Computed values

B3LYP-D4/C-PCM with no outer waters run on aqueous [Ru(HO2)(OH)4(H2O)]⁻, octahedral, triplet, ligand bound by 1 O, protonated at O; ligand, in any protonation state: peroxide finished: Ru–O(ligand) distance = 1.957 Å, min. bond length (Ru-OH) = 1.953 Å, longest Ru–OH bond length = 1.995 Å, Ru–OH2 bond length = 2.193 Å